Computed values

Q: What does DFT-r2SCAN give for hexagonal Ag3Al2Sc (space group P6_3/mmc, hexagonal)?
A: The N_3d(EF) of Sc in states/(eV·Sc atom) is 0.96, the N_4d(EF) of Ag in states/(eV·Ag atom) is 0.059 and the N_3p(EF) of Al in states/(eV·Al atom) is 0.32.

Q: What does DFT-r2SCAN give for tetragonal MnMoPd4 (space group P4/mmm, tetragonal) (remark: metallic, and in good metals electrons carry most of the heat)?
A: The B/G is 2.35, the longitudinal speed of sound is 5.19 km s⁻¹, the transverse sound velocity is 2.70 km s⁻¹, the average acoustic velocity is 3.03 km s⁻¹, the Debye characteristic temperature is 367 K and the amorphous limit of the lattice thermal conductivity is 0.98 W m⁻¹ K⁻¹.

Task: estimate the DFT-r2SCAN result for orthorhombic AuGeS3Y (space group Cmcm, orthorhombic).
Answer: b-axis hole mass mh,b 0.35 m0, mh* along a 0.51 m0 and hole effective mass along [001] 1.9 m0

Task: estimate the DFT-r2SCAN result for orthorhombic Ca3Ni4P4 (space group Immm, orthorhombic).
Answer: Ni 3d orbital occupancy per atom 9.0, occupied Ni 3d band centre relative to EF -2.09 eV, P 3p orbital occupancy per atom 4.2 and occupied P 3p band centre relative to EF -4.00 eV

Q: What does DFT-r2SCAN give for hexagonal Al6Sr5 (space group P-6m2, hexagonal)?
A: The unscreened free-electron (Drude) plasma energy is 2.43 eV, the lowest bulk plasmon energy is 11.07 eV, the negative of the ratio of the real to the imaginary part of the permittivity at 633 nm is 0.05, the solar absorptance at zero transmittance is 44 %, the daylight transmission at 10 nm thickness is 29 % and the hyperbolic window width is 0.00 eV.

Q: What does DFT-r2SCAN give for rhombohedral Ag2Y2Zn15 (space group R-3m, rhombohedral)?
A: The Re εr at 633 nm wavelength is -1.6 and the imaginary relative permittivity (2nk) at 633 nm is 18.

Q: What does r2SCAN+U+rVV10 give for trigonal AgBr9Mn2Rb3 (space group P-3m1, trigonal)?
A: The N_4d(EF) of Ag in states/(eV·Ag atom) is 0.33, the N_3d(EF) of Mn in states/(eV·Mn atom) is 0.12 and the N_4p(EF) of Br in states/(eV·Br atom) is 0.14.

Q: What does DFT-r2SCAN give for monoclinic As4Ni2Pd2Ti2Zr (space group Pm, monoclinic)?
A: The stiffness matrix element C44 is 68.5 GPa, the stiffness matrix element C55 is 63.5 GPa, the stiffness matrix element C66 is 71.1 GPa, the stiffness matrix element C15 is -3.1 GPa, the stiffness matrix element C25 is 2.1 GPa and the stiffness matrix element C35 is -8.4 GPa.

Q: What does r2SCAN+U give for SrFe(AsO4)2 (space group C2/m)?
A: The O 2p orbital occupancy per atom is 5.0 and the occupied O 2p band center relative to the valence band maximum is -2.37 eV.

Q: What does r2SCAN+rVV10 give for monoclinic Bi5La6Te (space group C2/m, monoclinic)?
A: The density of states at the Fermi energy including spin-orbit interaction is 0.25 per eV per atom.

Q: What does DFT-r2SCAN give for Y6PtCu5 (space group Cmmm)?
A: The Re εr at 633 nm wavelength is -3.2 and the imaginary relative permittivity (2nk) at 633 nm is 5.8.

Task: estimate the DFT-r2SCAN result for orthorhombic Ga2MgZn10 (space group Fmmm, orthorhombic).
Answer: average Bader charge of Mg 1.60 e, average Bader charge of Zn -0.11 e and average Bader charge of Ga -0.25 e

Q: What does DFT-HSE06 give for monoclinic C10H15NO (space group P2_1, monoclinic)?
A: The calculated smallest direct gap is 5.87 eV and the calculated band gap including spin-orbit coupling is 5.84 eV.

Q: What does DFT-r2SCAN give for tetragonal Ge2Mn2Sm (space group I4/mmm, tetragonal) (remark: 4f levels left out)?
A: The calculated band gap Eg is 0.00 eV.

Q: What does r2SCAN shifted to the HSE06 gap with spin–orbit coupling give for rhombohedral BeTe (space group R-3m, rhombohedral)?
A: The calculated absorption onset relative to the band gap is 1.38 eV, the direct absorption edge (α = 10 μm⁻¹) is 4.35 eV, the direct-transition absorption coefficient α(589 nm) is 0.00 per μm and the maximum theoretical PV efficiency for a 0.5-micrometer-thick absorber (direct absorption only) is 0.6 %.

Task: estimate the DFT-r2SCAN result for tetragonal Cu4MgTi (space group P4/mmm, tetragonal).
Answer: ρλ figure of merit along the worst transport axis 36.6 ×10⁻¹⁶ Ω m²

Q: What does DFT-r2SCAN give for rhombohedral CuF6Sr (space group R-3m, rhombohedral)?
A: The ε2 at 3 eV excluding the intraband (Drude) term is 2.8 and the ε2 at 5 eV excluding the intraband (Drude) term is 1.9.

Q: What does r2SCAN shifted to the HSE06 gap give for monoclinic Cl2O7Sm2Ta2 (space group C2/m, monoclinic)?
A: The long-wavelength refractive index is 2.07, the ε_inf is 4.29, the index of refraction n for 589 nm light is 2.11, the birefringence in the long-wavelength limit is 0.026, the Δn at 589 nm is 0.033 and the Abbe number is 36.

Q: What does r2SCAN+rVV10 give for monoclinic Cl3HSn (space group P2_1/c, monoclinic)?
A: The mean Sn Bader volume is 26.0 Å³, the mean H Bader volume is 4.0 Å³ and the mean Cl Bader volume is 32.3 Å³.

Q: What does DFT-r2SCAN give for tetragonal Ca2GaPd4Sb3 (space group P-4m2, tetragonal)?
A: The unscreened free-electron (Drude) plasma energy is 4.88 eV, the lowest bare plasma energy over all polarisations is 4.45 eV, the lowest bulk plasmon energy is 13.17 eV, the negative of the ratio of the real to the imaginary part of the permittivity at 633 nm is 0.82, the solar absorptance at zero transmittance is 38 % and the daylight transmission at 10 nm thickness is 49 %.

Task: estimate the DFT-r2SCAN result for orthorhombic Al7HfMn5 (space group Imm2, orthorhombic).
Answer: stiffness matrix element C11 203 GPa, stiffness matrix element C12 51.7 GPa, stiffness matrix element C13 26.5 GPa, stiffness matrix element C22 252 GPa, stiffness matrix element C23 25.3 GPa and stiffness matrix element C33 259 GPa

Task: estimate the DFT-HSE06 result for rhombohedral Cs2F12LiTi3 (space group R-3m, rhombohedral).
Answer: largest sphere-integrated Ti moment magnitude 0.69 μ_B

Task: estimate the r2SCAN+U shifted to the HSE06 gap result for trigonal Fe3O14Ra3Si2Ta (space group P321, trigonal).
Answer: long-wavelength refractive index 1.87, ε_inf 3.51, index of refraction n for 589 nm light 1.91, birefringence in the long-wavelength limit 0.056, Δn at 589 nm 0.065 and Abbe number 28

Task: estimate the r2SCAN+rVV10 result for tetragonal HfPSe (space group P4/nmm, tetragonal).
Answer: ρλ figure of merit along the worst transport axis 183 ×10⁻¹⁶ Ω m²